- Rh(CH2CHCH2)3 + O2 + CH3OH thermal ALD of Rh on an Rh(111) substrate, reactants dosed in the order listed, doses: 10 Pa for 2 s then 100 Pa for 10 s then 100 Pa for 10 s, with 5 s purges: a mean-field microkinetic model on r²SCAN+rVV10//rev-vdW-DF2 (worse than guessing on published processes) (remark: this model missed its lab check; depends on steps whose barriers are unknown; the model has no sink for the precursor's carbon, so any that stays limits growth; the slab's lower magnetic state isn't used; self-limited growth, with solid C favoured) net Rh growth per cycle (200 °C) 0.46 atoms/nm²